First-principles data

[r²SCAN] niobium disilicide (P6_222), vacancy-mediated migration of Ga, Si-site substitutional–vacancy pair, vacancy also on the Si site: QB(Ga, TS) from Bader charge analysis = -0.17 e, magnetic moment of Ga at the transition state = 0 μB, saddle-point relaxation volume = 2.7 Å^3, minimum Ga-Si distance at the transition state = 2.59 Å, minimum Ga-Nb distance at the transition state = 2.65 Å
[TASK] near-interface Ge vacancy in SiO2/Si0.5Ge0.5(001) (Si0.5Ge0.5 pseudomorphic to Si), 9.1 Å into Si0.5Ge0.5 from interface no. 2, site having 2 Ge and 2 Si atoms as bonding partners (remark: one site in one model; a nearby site is lower; a lower state of another sort isn't counted; not converged with the cell's size; the same calculation in HSE06 missed its lab check): Hubbard U of the defect level, U_eff, with q = -1 as the middle charge state = 0.28 eV, Hubbard U of the defect level, U_eff, with q = -2 as the middle charge state = 0.80 eV, Hubbard U of the defect level, U_eff, with q = -3 as the middle charge state = 0.19 eV
[PBEsol] scandium trialuminide (Pm-3m), random substitution of aluminum by rhenium, Al-site fraction 4%, overall site fraction 2.9/100: N(EF) = 0.37 states/(eV atom)
[ωB97X-D3(BJ)] the gas-phase oxidative addition RhCp(CO) + HBr → RhHCpBr(CO): Hirshfeld (stockholder) charge of rhodium in the product = 0.31 e
[transition-state theory with Eckart tunneling on ωB97M-V//ωB97X-D3(BJ)] the gas-phase protolysis BCl(NH2)2 + NH3 → B(NH2)3 + HCl (remark: this method missed its lab check on rates): base-10 logarithm of the high-pressure-limit probability of reaction per collision at 100 °C = -10.5, base-10 logarithm of the high-pressure-limit probability of reaction per collision at 200 °C = -9.2, base-10 logarithm of the high-pressure-limit probability of reaction per collision at 300 °C = -8.3, base-10 logarithm of the high-pressure-limit probability of reaction per collision at 400 °C = -7.7
[binary-encounter-Bethe (BEB) theory on Hartree-Fock orbitals with an ωB97M-V threshold] gaseous GaH2(OMe), name: dihydrido(methoxo)gallium (remark: not checked against measurements): total electron impact ionisation cross-section at 12 eV = 0.193 Å², total electron impact ionisation cross-section at 15 eV = 0.955 Å², total electron impact ionisation cross-section at 20 eV = 2.61 Å²
[HISS] ordered Hf0.5Zr0.5O2 (Pc), W–H complex (W_Hf–H_i), spin-polarized, total moment 1 μB at charge state 0 and 2 μB at charge state -1, not the lowest-energy structure but a metastable one at charge state 0 (remark: the host also self-traps holes; such values missed their lab check): emission FWHM at 0 K for hole capture in charge state -1 = 0.55 eV
[ωB97M-V/SMD//B3LYP-D4] the third transition state in the aqueous cleavage of the Si-Si bond of SiH2(SiH3)-SiH3 (a cluster model of silicon) by OH⁻, 4 further explicit waters, etchant at 1 mol/L, associative path; at this point: H transfer: charge of the central Si in Knizia's intrinsic atomic orbital scheme = 0.85 e, IAO charge q(Si) of the leaving atom = -0.01 e
[r2SCAN+rVV10 on rescaled r2SCAN geometries] Ta4N5 (tantalum nitride) (I4/m), C bound to the Ta vacancy, C coordinated by 1 N, host N off-site, including the vacancy formation energy, C supplied by CH4 with H2 given off, μ_Ta of elemental Ta (remark: not checked against measurements; a site further from the vacancy may bind it more): energy of solution ΔE_sol (ZPE not included) = 6.40 eV, solution energy with zero-point vibrational energy (ZPVE) evaluated at the r2SCAN level = 5.89 eV
[RPBE//rev-vdW-DF2] CoCl2* → CoCl* + Cl* step on CoSi2(111) with Si termination and 9.0 Cl per nm² preadsorbed, supercell area of 1.12 nm² (remark: the surface itself rearranges; the layer rearranges into a higher form than its reference, and a lower one may exist; the saddle has no imaginary mode on a rigid slab; may include a further rebuilding of the surface; the saddle is mainly another motion than the bond's breaking): reverse Ea relative to isolated adsorbed products = 0.74 eV
[HISS] indium on the hafnium site near the interface of a-HfO2 on a-InGaZnO4, interface 1, 1.5 Å into amorphous HfO2, O coordination 6, Fermi energy at the top of the a-InGaZnO4 valence band, referenced to tetragonal In and hcp Hf (remark: one site in one model; a hybrid's energy for a metal is a doubtful reference; not checked against measurements): defect formation energy in charge state 0 = 8.30 eV, defect formation energy in charge state -1 = 9.85 eV
[r²SCAN] O-deficient orthorhombic Pca2_1 Hf0.5Zr0.5O2 with uncompensated vacancies on 3.12% of the O sites, (001) film, -2% biaxial strain, Hf16Zr16O62 SQS cell, single domain, axis 1 = long axis, axis 3 ∥ P (fluorite reference) (remark: not checked against measurements): elastic stiffness coefficient c44 (Voigt notation) = 94 GPa, elastic stiffness coefficient c55 (Voigt notation) = 100 GPa, elastic stiffness coefficient c66 (Voigt notation) = 148 GPa
[r²SCAN] amorphous In-Ga-Zn oxide (In:Ga:Zn = 10:1:1), O atom (bonded to 3 In and 1 Ga; 2.85 Å from the defect) at interstitial H (charge -1; as a hydroxyl; nearest metals In at 2.5 Å, In at 2.7 Å, In at 2.8 Å, Ga at 2.8 Å and Ga at 2.9 Å) (remark: such values missed their lab check; a learned potential made the glass; it may ionize in a larger cell; metals trap two of the electrons, and in HSE06 such forms are almost never as stable as charge +1): ¹⁷O NMR quadrupolar coupling parameter C_Q = 4.82 MHz, asymmetry parameter η of the electric field gradient tensor = 0.25
[rev-vdW-DF2 on r2SCAN+rVV10 geometries] glassy Al2SiO5, reaction Si-O + HCl → Si-Cl + H-O of one molecule with one Si-O bond, for one representative 1.61 Å Si–O bond, attacked Si coordinated by 4 O, leaving O by 2 Si, Si–O–Si angle 144° (remark: the same calculation in r2SCAN+rVV10 missed its lab check on reaction energies; a learned potential made the glass; other bonds change too; the search is unsure in glasses with a metal; includes a lasting rearrangement of the glass): product-state energy with the free molecule plus empty glass as the zero of energy (negative = more stable) = 1.87 eV
[HSE06] interstitial H in amorphous In-Sn-Zn oxide (In:Sn:Zn = 1:1:1), mean over sites (remark: a learned potential made the glass; not checked against measurements; leaves out levels buried in the valence band, so may be too shallow; some of its traps are shallow in r2SCAN, and may ionise in a larger cell): occupied Kohn–Sham defect level relative to the CBM, q = -1, hydroxyl beside two trapped electrons = -0.67 eV
[rev-vdW-DF2] adsorbed cyclo[C(CH2)CCCHCH] on Al-terminated ZrAl3(110) in the D0₂₃ structure (remark: this method missed its lab check): energy of formation from CH4(g) and H2(g) = 6.55 eV
[optB86b-vdW on r2SCAN geometries] tungsten mononitride (Pm-3m), substitutional K on the W site (K_W) (remark: not checked against measurements): K impurity formation energy, referenced to bulk K and bulk W = 7.30 eV
[rev-vdW-DF2//r2SCAN+rVV10] GaF3(01-12) at its fivefold site, reaction Ga* + 3 F* + 2 iPrOH(g) → Ga vacancy + GaF(OiPr)2(g) + 2 HF(g) at a top Ga atom (originally bonded to 5 F), 2.01 nm² supercell (remark: r2SCAN+rVV10 missed its lab check on which materials etch): overall reaction energy, normalised to the number of atoms removed = 4.06 eV
[HISS] hafnium dioxide (Pca2_1), substitutional Sr on the Hf site (Sr_Hf), spin-polarized, total moment 2 μB at charge state +2 and 1 μB at charge state +1, not the lowest-energy structure but a metastable one at charge state +1 (remark: the same atoms are lower as another defect; such values missed their lab check): vertical optical emission energy, conduction band to defect, charge +2 before capture = 4.34 eV, vertical hole photoionization energy of the defect in charge state +2 = 2.63 eV
[DD-PBE0 + transition-state theory with r2SCAN prefactors] O vacancy in amorphous In–Mg–Zn–O with a cation ratio In:Mg:Zn of 3:1:2, mean of the values at the individual sites (remark: a learned potential made the glass; not checked against measurements; only 5 of 12 sites gave a value; in r2SCAN it would probably ionise first at most sites; a larger cell would probably lower r2SCAN's barrier at most sites): log10 of the vacancy hop rate (s⁻¹), lowest-barrier hop, charge state 0, 100 °C = -5.8, log10 of the vacancy hop rate (s⁻¹), lowest-barrier hop, charge state 0, 250 °C = -0.4, log10 of the vacancy hop rate (s⁻¹), lowest-barrier hop, charge state 0, 400 °C = 2.6
[PBEsol ΔSCF on r2SCAN+rVV10 geometries] AlN(0001), with three F for every four top Al atoms, surface Al atom (bonded to 3 N and F; 1.8 Å below the adsorbate-free surface's top heavy atom) beside intact adsorbed CO, coverage 1.00 per nm² (remark: its lab check passed, but had no case like this; the slab has an unscreened polarization field; the slab's own field lowers the top's lines by roughly 0.55 eV against the substrate's; its calibration, in a metal, may not carry over; a bond of the surface opens): Al 2p3/2 BE (vs. E_vac of the adsorbate-free surface, one-point calibration to experiment) = 80.87 eV
[ωB97X-D3(BJ)] the transition state of the gas-phase ligand exchange WBr5 + TiCl4 → WBr4Cl + TiBrCl3, doublet path, step 1 of 2: r(Ti–Br) for the bond made in the reaction = 3.50 Å, Mayer bond index of the Ti-Br bond that the reaction creates = 0.06
[PBEsol on HSE06 geometries] baddeleyite (zirconium oxide), substitutional Mn on the Zr site (Mn_Zr), defect charge 0, electron spin 3/2, point symmetry ~C1: combined contribution of all manganese atoms to the net spin magnetisation = 2.79 electrons, combined contribution of all oxygen atoms to the net spin magnetisation = 0.16 electrons, combined contribution of all zirconium atoms to the net spin magnetisation = 0.04 electrons
[PBEsol] a-InGaZnO4 (6.9 OH/nm²), band of the O-H stretch of hydrogen-bonded OH bonded to Al and In (one mode per cell) at the reacting site after the step O-AlCl2* + H2O → O-AlCl(OH)* + HCl (earlier: AlCl3 monomer binds at O-H and loses Cl as HCl), 1.2 nm² surface cell (remark: such values missed their lab check in r2SCAN+rVV10; one small patch, and a learned potential made the glass; the product may have lower forms): harmonic frequency = 2753 cm⁻¹